Within LAK with a full core hole on r2SCAN geometries, an O atom (neighbours Zn at 1.90 Å (which has 3 O), Zn at 1.96 Å (4 O), In at 2.15 Å (6 O), In at 2.35 Å (6 O)) in amorphous InGaZnO4 (undefected host, quenched structure no. 8, broadening width 1 eV, energies corrected to reproduce the experimental peak in ZnO) (remark: such values missed their lab check; a learned potential made the glass) is found to have an E_onset (O K-edge, σ = 0.25 Mb) of 531.93 eV, an O K-edge absorption centroid position in the 528–548 eV window of 538.45 eV, an oxygen K-edge absorption peak energy (1st of 4 peaks) of 533.5 eV, an O K-edge XAS peak position (peak 2 of 4) of 536.9 eV, a position of the 3rd of 4 oxygen K-edge X-ray absorption peaks of 541.5 eV and an E_peak (O K-edge XAS, peak 4 of 4) of 546.0 eV.